Simulation summary

HgF2 (P4/mmm) | r2SCAN meta-GGA | ΔH_f -1.56 eV per atom [measured: HgF2 (fluorite (C1), Fm-3m): formation enthalpy -422.6 kJ/mol (298.15 K)]
Na2H2S3O10F2 (P21212) | r2SCAN+rVV10 | ΔH_f -1.66 eV per atom
Sc3NiAl5 (P-62m) | r2SCAN meta-GGA | ΔH_f -0.59 eV per atom
tetragonal InLaSr2S4 (P4/nmm) | r2SCAN meta-GGA | ΔH_f -1.97 eV per atom
VOsBe (Pnma) | r2SCAN meta-GGA | ΔH_f -0.23 eV per atom
cubic NiRbBr3 (Pm-3m) | r2SCAN meta-GGA | ΔH_f -1.17 eV per atom
monoclinic TiCa2SiO6 (P2_1/c) | HSE06 hybrid DFT | ΔH_f -3.12 eV per atom
cubic MgCsBr3 (Pm-3m) | r2SCAN+rVV10 | ΔH_f -1.88 eV per atom